Computed values

Zn2Hg2SSe3 (P3m1) (+1.6% biaxial strain in the (0001) plane) was studied in DFT-r2SCAN, where its mean atomic volume equals 25.7 Å^3/atom.